Computed values

| Crystal | System | Method | Remark | Ti 2p3/2 core-level binding energy (CLBE, Fermi-level reference, aligned to one measured peak) [eV] |
|---|---|---|---|---|
| TiN(111), with a full layer of O in the places of the next N, and H on one O in three | surface Ti atom (bonded to 3 O, and to O and C of the adsorbate; 0.7 Å above the adsorbate-free surface's top heavy atom) beside intact adsorbed hexafluoroacetylacetone (enol), coverage 1.08 per nm² | r2SCAN ΔSCF on r2SCAN+rVV10 geometries | its lab check passed, but had no case like this; an idealized termination; its calibration, in a metal, may not carry over; a bond of the surface opens | 455.55 |